Q: What does DFT (PBEsol) give for monoclinic Ru3Co4Ag (space group Cm)?
A: The volume per atom is 12.4 Å3/atom.

Q: What does r2SCAN0 give for trigonal Cd2Hg4S3Se3 (space group P3m1) (under biaxial strain of +2.4% in the (0001) plane)?
A: The calculated electronic band gap is 1.17 eV.

Task: estimate the hybrid DFT (HSE06) result for monoclinic Ca5MgTe5S (space group Cm) ((100) in-plane biaxial strain of +1.5%, no out-of-plane cell relaxation) (remark: doubtful).
Answer: electron effective mass 0.37 mₑ

Task: estimate the DFT (r2SCAN) result for orthorhombic Zn3Hg2S4Te (space group Imm2).
Answer: enthalpy of formation -0.57 eV per atom

Task: estimate the DFT (PBEsol) result for tetragonal Nb7Mo (space group I4/mmm).
Answer: B_0 193 GPa

Task: estimate the DFT (r2SCAN) result for orthorhombic Zr2Sc4FeAs2 (space group Amm2).
Answer: density of electronic states g(E) within roughly 0.2 eV on either side of the Fermi level 1.208 states/eV per atom

Task: estimate the TASK result for trigonal NaCuCdS2 (space group P3m1) (at 4.5 gigapascals) (remark: doubtful).
Answer: direction-averaged hole mass m_h (harmonic mean) 0.473 mₑ

Q: What does SevenNet-l3i5+D3(BJ) (machine-learned potential) give for monoclinic C6Cl4S4 (space group P21/c) (uniaxial strain ε = +1.2% along [001]) (remark: doubtful: it relaxed to a cell whose proportions differ from the given one's by over 8%)?
A: The volume per atom is 19.5 Å3/atom.

Q: What does DFT (r2SCAN) give for orthorhombic Sr2PdPtAu2Al4 (space group Amm2)?
A: The volume per atom is 20.8 Å3/atom.

Q: What does DFT (PBEsol) give for cubic K2HfRuO6 (space group Fm-3m)?
A: The calculated electronic band gap is 0.00 eV.

Task: estimate the DFT (r2SCAN) result for cubic LiZrRhPb (space group F-43m) (remark: doubtful).
Answer: direction-averaged hole mass m_h (harmonic mean) 0.579 mₑ

Measurements on GeO2 (α, tetragonal, P42/mnm) find a density of 6.239 g/cm³ (293 K).
Q: What does hybrid DFT (HSE06) give for β-cristobalite-type germanium dioxide (space group I-42d)?
A: The calculated density is 3.497 g/cm^3, the average nearest-neighbour interatomic distance is 1.740 angstrom, the a is 5.120 angstrom, the cell length c is 7.579 angstrom and the average distance from the Ge site to its 4 nearest neighbors is 1.740 angstrom.

Q: What does DFT (r2SCAN) give for trigonal Au4Ga3Bi3 (space group P3m1) (under biaxial strain of +1% in the (0001) plane)?
A: The volume per atom is 23.7 Å3/atom.

Task: estimate the PBEsol+DMFT result for orthorhombic titanium monosilicide (space group Cmmm).
Answer: largest local d moment surviving at long times in the paramagnet 0.099 μ_B, maximum equal-time d-shell moment 1.616 μ_B and m*/m_band 1.134

Task: estimate the DFT (PBEsol) result for rhombohedral AlBSb2 (space group R3m).
Answer: density of electronic states g(E) within roughly 0.2 eV on either side of the Fermi level 0.059 states/eV per atom, Hill shear modulus 38.50 GPa, VRH-averaged elastic modulus E 97.15 GPa, C11 117.3 GPa, C12 35.63 GPa and C13 37.27 GPa

Task: estimate the hybrid DFT (HSE06) result for monoclinic calcium metavanadate (space group C2/m) (under biaxial strain of +1.2% in the (001) plane).
Answer: volume per atom 15.3 Å3/atom

Task: estimate the hybrid DFT (HSE06) result for orthorhombic Nb3GaN (space group Cmcm) ((001) in-plane biaxial strain of +1.6%, no out-of-plane cell relaxation).
Answer: calculated electronic band gap 0.00 eV

Q: What does hybrid DFT (HSE06) give for hexagonal NaSnBi (space group P63mc) (remark: doubtful: it includes the strain energy of another functional's geometry)?
A: The enthalpy of formation is -0.19 eV per atom.

Task: estimate the DFT (PBEsol) result for orthorhombic MoReS2Te2 (space group Imm2) (under biaxial strain of -1.6% in the (001) plane).
Answer: calculated electronic band gap 0.00 eV

Task: estimate the DD-RSH-CAM result for trigonal Ga2Al4P5As (space group P3m1) (under biaxial strain of -1.5% in the (0001) plane).
Answer: calculated electronic band gap 1.91 eV

Q: What does SevenNet-0 (machine-learned potential) give for rhombohedral GePb6C6Sn (space group R3m)?
A: The C44 is 5.19 GPa and the ν_H is 0.414.

When unstrained NaF (Fm-3m) is measured, the band gap is 11.9 eV.
Task: estimate the TASK result for rock-salt NaF (space group Fm-3m) (+1.6% biaxial strain in the (001) plane).
Answer: calculated electronic band gap 10.21 eV

Q: What does SevenNet-l3i5 (machine-learned potential) give for HfNi4Hg (space group F-43m) (remark: without LO-TO splitting)?
A: The highest phonon wavenumber at q = 0 (without LO–TO splitting) is 328 1/cm.

Q: What does DFT (PBEsol) give for rhombohedral In2Al5N6As (space group R3m)?
A: The enthalpy of formation is -0.75 eV per atom.